Computed values

We ran ωB97X-D3(BJ) on the gas-phase ligand exchange Ru(EtCp)(dmpd) + AlCl3 → Ru(dmpd)Cl + Al(EtCp)Cl2 (dmpd: 2,4-dimethylpentadienyl) and found that its transition-state entropy at 298 K and 1 bar (relative to the separated reactants, singlet path, step 1 of 2) is -187.9 J/(mol K) and its zero-point contribution to the transition-state enthalpy (relative to the separated reactants, singlet path, step 1 of 2) is 0.8 kJ/mol.

When the gas-phase protolysis Pt(CH3)3Cp + HI → Pt(CH3)2CpI + CH4 is calculated with ωB97X-D3(BJ), the transition-state entropy at 298 K and 1 bar (relative to the separated reactants, singlet path, step 1 of 2) is -166.4 J/(mol K) and the zero-point contribution to the transition-state enthalpy (relative to the separated reactants, singlet path, step 1 of 2) is 5.0 kJ/mol.

We ran ωB97X-D3(BJ) on the gas-phase silylation Rh(Me-amd)(CO)2 + Si2H6 → Rh(SiH3)(CO)2 + SiH3N(C(CH3)(NCH3))(CH3) (Me-amd: N,N'-dimethylacetamidinate) and found that its transition-state entropy at 298 K and 1 bar (relative to the separated reactants, singlet path, step 2 of 2) is -187.9 J/(mol K) and its zero-point contribution to the transition-state enthalpy (relative to the separated reactants, singlet path, step 2 of 2) is 8.9 kJ/mol.